Simulation summary

formula & space group & functional & E$_f$ [eV atom⁻¹] \\
\hline
Ba$_3$SiN$_3$ & R$\bar{3}$ & MACE-MPA-0+D3(BJ) (machine-learned potential) & -0.87 \\